Calculated properties

We ran r2SCAN + spin-orbit coupling on GaGeBr in Cmcm and found that its valence spin splitting is 0.00 meV, its valence spin splitting coefficient α is 0.00 eV Å, its conduction spin splitting is 0.00 meV and its conduction spin splitting coefficient α is 0.00 eV Å.
When SrPtIn4 intermetallic in Pmma is calculated with r²SCAN, the absorption of a small sphere in water (400 to 700 nm) is 12 μm²/μm³ and the absorption of a small sphere in water (700 to 1350 nm) is 3.1 μm²/μm³.
We ran r²SCAN on HfTiZnGa intermetallic in I-4m2 and found that its states at Fermi level with spin-orbit coupling is 0.59 per eV per atom.
We ran r2SCAN shifted to the HSE06 gap on the lanthanum silver oxide LaAgO2 in P63/mmc and found that its onset of direct absorption at 1 per μm is 4.41 eV, its calculated onset above band gap is 0.17 eV, its onset of direct absorption at 10 per μm is 4.46 eV, its direct absorption at 589 nm is 0.00 per μm and its efficiency of an ideal solar cell 0.5 μm thick by direct absorption is 0.0 %.
When WFe4Pt in F-43m is calculated with r²SCAN, the calculated band gap is 0.00 eV.
When V3Mo2Rh in P4/mmm is calculated with r²SCAN, the electrons per atom (filled shells, V 3d) is 3.8, the band centre from the Fermi level (filled shells, V 3d) is -2.07 eV, the electrons per atom (filled shells, Mo 4d) is 5.4, the band centre from the Fermi level (filled shells, Mo 4d) is -2.41 eV, the electrons per atom (filled shells, Rh 4d) is 8.3 and the band centre from the Fermi level (filled shells, Rh 4d) is -3.53 eV.
When the scandium rhodium palladium antimonide ScRhPdSb in F-43m is calculated with r²SCAN, the volume is 17.1 Å³ per atom.
We ran r²SCAN on Li2AgAl intermetallic in F-43m and found that its formation energy is -0.23 eV per atom.
When the strontium rhodium silicide SrRhSi in P4/nmm is calculated with r2SCAN+rVV10, the nearest neighbours (Rh–Si) is 2.37 Å and the nearest neighbours (Sr–Si) is 3.24 Å.
We ran r²SCAN on YbTl3 intermetallic in Pm-3m and found that its mean Bader basin volume (Yb) is 18.4 Å³ and its mean Bader basin volume (Tl) is 29.9 Å³.
When CaAuScTe3 in Cmcm is calculated with r2SCAN+rVV10, the electrons per atom (filled shells, Te 5p) is 4.8 and the band centre from the valence band top (filled shells, Te 5p) is -3.12 eV.
When La4TeSeS2 in P2/m is calculated with r2SCAN+rVV10, the nearest neighbours (La–S) is 2.87 Å, the nearest neighbours (La–Se) is 3.12 Å and the nearest neighbours (La–Te) is 3.21 Å.